Computed values

With r²SCAN, we obtain for TiPtCu in I4mm a bulk elastic modulus of 190 GPa.